| Compound | Symmetry | Case | Theory | Remark | Result |
|---|---|---|---|---|---|
| ordered Ge$_{0.5}$Si$_{5.5}$C | No. 160 | (0001) biaxial strain, ε = +2.4% | GFN1-xTB (tight binding) | - | near-Fermi-level density of states (DOS, window half-width ≈ 0.4 eV) 0.110 states/eV per atom |
| NbC (niobium monocarbide) | No. 187 | - | SCAN | doubtful: it includes the strain energy of another functional's geometry | energy relative to the rock-salt phase 450.6 meV per atom |
| ordered CdMnSe$_{0.5}$Te$_{1.5}$ | No. 8 | - | DFT (PBEsol) | - | formation energy from the elements -0.16 eV/atom |
| Cu2InGaO4 | P-3m1 | - | AM05 | - | conduction-band effective mass 0.46 m₀ |